Computed values

When Ba₃In₂As₄ [C2/m] is calculated with HSE06, the a is 15.09 Å, the unit cell dimension b is 4.473 Å, the cell length c is 10.32 Å, the mass per unit volume is 5.433 g/cm³, the mean NN distance is 2.841 Å and the conventional unit cell angle β is 124.3 deg.